crystal & symmetry & system & theory & lowest ω$_{opt}$(Γ) (< 0 if imaginary) [cm⁻¹] \\
\hline
In$_3$NaP$_2$Te$_2$ & P$\bar{4}$m2 & -2% (001) biaxial strain & HSE06 & 25.26 \\